First-principles data

Calculations on CsSH (I4/m) with r2SCAN meta-GGA yield a theoretical density of 3.50 g/cm3, an E_hull (compound itself excluded from the hull) of -183 meV per atom and an atomisation energy per atom of 2.93 eV per atom. With r2SCAN meta-GGA, we obtain for Zr3O2 (R-3c) a theoretical density of 7.06 g/cm3, an E_hull (compound itself excluded from the hull) of 64 meV per atom, an atomisation energy per atom of 6.84 eV per atom and a D(EF) of 0.16 per eV per atom. Calculations on Fe3Al2B2 (Cmmm) with r2SCAN meta-GGA yield a theoretical density of 5.77 g/cm3, an E_hull (compound itself excluded from the hull) of 29 meV per atom, an atomisation energy per atom of 5.06 eV per atom and a D(EF) of 0.34 per eV per atom. With rev-vdW-DF2, we obtain for Ge2Sb2Se5 (P-3m1) a theoretical density of 5.76 g/cm3 and an E_hull (compound itself excluded from the hull) of 3 meV per atom.